Computed values

When hexagonal BaPt₃Cu₂ [P6/mmm] is calculated with TM, the volume is 17.6 Å3/atom.
We ran r²SCAN+SOC on Hf2Nb2Cu [I4/mmm] and found that its DOS within ~0.2 eV of EF is 0.886 states/eV per atom.
When tetragonal ordered Ge₀.₂₅Si₀.₇₅ [P4̄m2] (+0.75% biaxial strain parallel to (001)) is calculated with PET-OMAD-S (machine-learned potential), the isotropic average of the lattice thermal conductivity tensor at 300 K is 64.35 W/m-K, the κL perpendicular to c at 300 K is 68.28 W/m-K, the c-axis κ_lat at 300 K is 56.49 W/m-K and the κl,avg (300 K, no isotope scattering) is 70.80 W/m-K. As measured, Ge0.25Si0.75 (alloy, amorphous) has a thermal conductivity of 0.76 W/(m K) (298 K, cross-plane, sputtered film) and a thermal conductivity of 0.76 W/(m K) (298 K, sputtered film, out-of-plane).
When tetragonal BaGaAlSe₄ [P4/nbm] (+1.5% biaxial (001) strain at constant perpendicular cell length) is calculated with r²SCANh, the calculated minimum vertical band gap is 3.233 eV.
When tetragonal ordered InP₀.₅As₀.₂₅Sb₀.₂₅ [I4̄2m] is calculated with revM11, the calculated electronic band gap is 4.40 eV.
We ran PBEsol on tetragonal ZrV₅Au₂ [P4̄m2] and found that its calculated electronic band gap is 0.00 eV.
We ran MACE-MPA-0+D3(BJ) (machine-learned potential) on trigonal ordered Mg₀.₂₅Hg₀.₂₅Zn₀.₅O [P3m1] and found that its formation energy is -1.55 eV per atom.
When monoclinic Hf₂TiS₅Se [Cm] is calculated with optB88-vdW (remark: doubtful: it includes the strain energy of another functional's geometry), the formation energy is -1.67 eV per atom.